Computed values

In₃MgBa₂ (space group Cm, monoclinic), pressurized to 1.5 GPa; HSE12s+SOC; density of states within about 0.2 eV of the Fermi level: 0.444 states/eV per atom
K₃FrF₄ (space group Cmmm, orthorhombic); DFT-PBEsol; shear modulus (Hill average): 14.70 GPa; Young's modulus (Hill average): 37.79 GPa; Poisson's ratio (Hill average): 0.286; longitudinal speed of sound in a polycrystal: 3.471 km/s; transverse speed of sound in a polycrystal: 1.901 km/s
LaPdGe2Si (space group I4mm), +2% biaxial strain in the (100) plane, other dimensions held; DFT-PBEsol; density of states within about 0.2 eV of the Fermi level: 0.261 states/eV per atom; mean in-plane stress, positive in tension: 4.107 GPa
NiCoHfSi₃ (space group R3m, rhombohedral), +1% (0001) biaxial strain, out-of-plane dimension fixed; DFT (LDA); density of states within about 0.2 eV of the Fermi level: 0.364 states/eV per atom; energy relative to the unstrained cell: 3.274 meV/atom; mean in-plane stress, positive in tension: 3.808 GPa
Al₃InP₂SbAs (space group Cm, monoclinic); DFT (LDA); hole mass (harmonic mean over directions): 0.399 m_e
VMgNaO₄ (space group Cmcm, orthorhombic); SCAN (remark: doubtful: it includes the strain energy of another functional's geometry); energy of formation: -2.74 eV/atom
Nb4TiN5 (space group Amm2); SCAN+rVV10 (remark: doubtful: it includes the strain energy of another functional's geometry); energy of formation: -1.46 eV/atom
Ge5SSe4 (space group I4/mmm); MACE-MPA-0 (machine-learned potential); shear modulus (Hill average): 32.40 GPa; Young's modulus (Hill average): 82.68 GPa; elastic constant C11: 105.2 GPa; elastic constant C12: 68.08 GPa; elastic constant C13: 14.35 GPa; elastic constant C33: 150.0 GPa